beta-gallium(III) oxide (C2/m, #12), K at the Ga position (K<sub>Ga</sub>), charge +2, spin 2, on the Ga site with 4 O at a mean 1.84 Å, about C1 symmetry, nucleus: K with 5 O at 2.23 to 3.12 Å, part of the defect, 2.23 Å from the atom with the most spin by r2SCAN on HSE06 geometries (remark: a lower, rearranged state exists; the ground state is unsure; the isotropic part lacks core polarization) → Fermi contact hyperfine coupling of ³⁹K 12.0 MHz, anisotropic ³⁹K hyperfine constant b (A∥ = a + 2b) -1.32 MHz